DFT results

r2SCAN+rVV10//rev-vdW-DF2 gives (CH3)3CN adlayer on the Mo(321) surface (lateral cell area: 1.11 nm²) (remark: not checked against measurements) an average formation energy per adsorbate at a coverage of 0.9 nm⁻², relative to gas-phase CH4, NH3 and H2 of 1.00 eV, an average formation energy per adsorbate at a coverage of 1.8 nm⁻², relative to gas-phase CH4, NH3 and H2 of 0.98 eV, an average formation energy per adsorbate at a coverage of 2.7 nm⁻², relative to gas-phase CH4, NH3 and H2 of 1.04 eV, an average formation energy per adsorbate at a coverage of 3.6 nm⁻², relative to gas-phase CH4, NH3 and H2 of 1.14 eV and an average formation energy per adsorbate at a coverage of 4.5 nm⁻², relative to gas-phase CH4, NH3 and H2 of 1.72 eV.